Formula, Space group, Method, Remark, Highest Γ-point phonon frequency [cm^-1], measured
rutile SnO2, "P42/mnm, #136", DFT (PBEsol), without LO-TO splitting, 733, "highest zone-centre phonon 776 cm⁻¹ (rutile, B2g Raman)"